compound; symmetry; functional; energy relative to the composition-weighted average of ZrSiO₄ and HfSiO₄ in their I41/amd forms [meV/atom]
HfZrSi2O8; I-4m2; MACE-MPA-0 (machine-learned potential); 0.475